compound; method; Ti–C distance in the transition state, breaking bond [Å]; imaginary frequency of the transition state (magnitude, rigid slab) [cm-1]; net Bader charge on the adsorbate in the activated complex [e]; zero-point energy correction to the forward activation energy [eV]
reaction Ti(N(CH3)2)2(C2H5)Cl* → Ti(N(CH3)2)2Cl* + C2H5* on Al-terminated Al3Ti(110); rev-vdW-DF2; 2.69; 74; -1.33; -0.06